First-principles data

Within DFT (r2SCAN), one Cl atom captured by the Al monovacancy in platinum dialuminide (space group Fm-3m, no. 225) (Cl next to 4 Pt and 6 Al) is found to have a shortest Cl-Pt distance of 2.66 Å, a shortest Cl-Al distance of 3.04 Å and a distance of Cl from the nearest ideal Al site (a vacated one) of 0.00 Å.